Simulation summary

compound & case & functional & remark & result \\
\hline
amorphous In-Ga-Zn oxide (In:Ga:Zn = 1:3:6) & Zn atom (bonded to 4 O; 2.47 Å from the defect) at an O vacancy holding two H (charge +2; as one H on metal and a hydroxyl; the missing O was bonded to 1 Ga and 3 Zn; nearest metals Ga at 1.8 Å, Zn at 2.1 Å, Zn at 2.3 Å, Zn at 2.8 Å and Zn at 3.3 Å) & LAK on r²SCAN geometries & such values missed their lab check; a learned potential made the glass; the structure isn't a minimum in HSE06 & C_Q(⁶⁷Zn) -28.7 MHz \\
underdense amorphous InGaZnO4 of density 5.53 g/cm³ & Zn atom (bonded to 4 O; 2.90 Å from the defect) at an O vacancy (charge +2; the missing O was bonded to 1 In and 2 Ga; nearest metals In at 2.3 Å, Ga at 2.5 Å, Zn at 2.9 Å, Ga at 3.1 Å and Ga at 3.5 Å) & HSE06 on r²SCAN geometries & such values missed their lab check; a learned potential made the glass & C_Q(⁶⁷Zn) -11.5 MHz \\
amorphous indium gallium zinc oxide with an atomic ratio of In:Ga:Zn = 2:1:1 & Zn atom (bonded to 4 O at 1.86 to 2.09 Å), undefected host, quenched structure no. 6 & r²SCAN with semicore states & such values missed their lab check; a learned potential made the glass & C_Q(⁶⁷Zn) -37.6 MHz \\
indium zinc oxide (amorphous, 1 In per 3 Zn) & Zn atom (bonded to 3 O; to 4 O without the defect; 1.88 Å from the defect) at an O vacancy (charge 0; the missing O was bonded to 1 In and 3 Zn; nearest metals Zn at 1.7 Å, Zn at 1.9 Å, In at 2.2 Å, Zn at 2.4 Å and Zn at 3.1 Å) & r²SCAN & such values missed their lab check; a learned potential made the glass; it may ionize in a larger cell & C_Q(⁶⁷Zn) 12.4 MHz; asymmetry parameter η of the electric field gradient tensor 0.13 \\